According to r²SCAN+rVV10, the reaction CF3C2H4SH → C3H4F3S* + H* (by C-H scission) on bare Ru(0001) surface (simulation cell cross-section 1.01 nm²) (remark: not checked against measurements) has a reaction energy from the separated reactants to the adsorbed products, with the surface annealed of -2.29 eV. At the RPBE//rev-vdW-DF2 level, Mo(CO)(NO)* → Mo(NO)* + CO* on Mo(111) (remark: this method puts whole depositions too far uphill) shows a ΔE_rxn (species adsorbed separately) of 0.16 eV. At the HSE06-D3(BJ)//r²SCAN+rVV10 with a CCSD(T) cluster correction level, the etch step (*O)3Si(OCH3) + HF(g) + H2O(g) → (*O)2SiF(OCH3) + *OH + H2O(g) (HF breaking the Si-O back bond, with H2O as the proton's relay) on OH-terminated SiO2(101) (α-cristobalite, single silanols, 4.9 OH nm⁻²) (supercell cross-section 1.63 nm²) (remark: not checked against measurements; the product is barely a minimum) shows an energy of the adsorbed products relative to the separated reactants of -0.09 eV.